DFT results

Within r2SCAN, cubic RhPtCuIn in F-43m, cubic is found to have a volume of 15.0 Å³ per atom.